{"formula": "BeZnSeTe", "sg": "P3m1", "xc": "PET-MAD-S 1.6 (machine-learned potential)", "volume per atom [Å3/atom]": 23}